Pt2ReGa (Fm-3m)
functional: WC
calculated band gap: 0.00 eV

Si$_5$Ge$_3$ (P$\bar{4}$3m), -3% biaxial (110) strain at constant perpendicular cell length
functional: DFT (PBE)
calculated band gap: 0.18 eV

Ge$_2$Sb$_2$S$_5$ (Cm)
functional: mBJ
calculated band gap: 0.65 eV

Sr2Mn2SiGe (Pmm2)
functional: DFT (PBEsol)
calculated band gap: 0.00 eV

CaSb2O6 (P-31m), on the lattice of PbSb2O6
functional: HSE06@PBE
calculated band gap: 4.34 eV
lab value: unstrained CaSb2O6 (layered structure, P-31m): band gap 3.6 eV

ordered In0.5Ga0.25Al0.25N (P3m1, No. 156), at a pressure of 9 GPa
functional: HSE06@PBE
calculated band gap: 1.78 eV

SnGeInSb$_3$Te$_8$ (Pm)
functional: HSE06 hybrid DFT
calculated band gap: 0.00 eV

Ge$_2$Si$_3$C$_3$Sn$_2$ (P3m1)
functional: r2SCAN+rVV10
calculated band gap: 0.00 eV

c-zirconium dioxide, under an applied pressure of 5 GPa
functional: WC
calculated band gap: 3.31 eV
lab value: ZrO2 (cubic fluorite, Fm-3m) at ambient pressure: band gap 5.8 eV (indirect)

pyrite-type CdS$_2$
functional: HSE06@PBE
calculated band gap: 2.14 eV

GaIn$_4$AsSb$_4$ (Cm)
functional: r2SCAN meta-GGA
calculated band gap: 0.00 eV

Mo$_8$N$_5$ (Cmmm)
functional: r2SCAN meta-GGA
calculated band gap: 0.00 eV